Calculated properties

r2SCAN gives a single O atom inserted into amorphous Ru50Ti50 (in one cell, at the most stable site, with nearby atoms Ti 1.99, Ti 2.04, Ti 2.06, Ti 2.07, Ru 2.15 Å away) (remark: a learned potential made the glass) a lowest of the three local vibrational mode (LVM) frequencies of O in the frozen host of 299 cm^-1, a ν_2 of O (fixed host, ν_1 ≤ ν_2 ≤ ν_3) of 448 cm^-1 and a highest of the three normal-mode frequencies of oxygen in a rigid host of 513 cm^-1.
rev-vdW-DF2 gives the transition state for diffusion of O into the Si-terminated hexagonal MoSi2(10-11) surface (the most weakly bound atom of an adsorbed layer of 5.6 O atoms/nm² (4 per cell), with the others left on the surface, between its most stable site up to 2.15 Å deep and that 2.15 to 4.3 Å deep) (remark: rough, as the saddle is mainly a motion of other atoms) a ν_⊥(O) (lower of two modes perpendicular to the path, fixed host) of 490 cm^-1 and a vibrational wavenumber of O in the frozen host (upper of two modes normal to the path) of 634 cm^-1.
rev-vdW-DF2 predicts that the transition state for diffusion of O into the W(110) surface (the most weakly bound atom of an adsorbed layer of 5.3 O atoms/nm² (3 per cell), with the others left on the surface, between its most stable site on the surface and that up to 2.15 Å deep) (remark: the saddle leads to a state with another adatom moved) has a ν_⊥(O) (lower of two modes perpendicular to the path, fixed host) of 557 cm^-1 and a vibrational wavenumber of O in the frozen host (upper of two modes normal to the path) of 622 cm^-1.
r2SCAN predicts that a single O atom inserted into amorphous W39Si23N38 (in one cell, at the highest saddle of the easiest endless path, with nearby atoms Si 1.70, Si 1.81, N 2.34 Å away) (remark: a learned potential made the glass; no mode is imaginary here, as the unstable one also moves the host) has a lowest of the three local vibrational mode (LVM) frequencies of O in the frozen host of 266 cm^-1, a ν_2 of O (fixed host, ν_1 ≤ ν_2 ≤ ν_3) of 532 cm^-1 and a highest of the three normal-mode frequencies of oxygen in a rigid host of 645 cm^-1.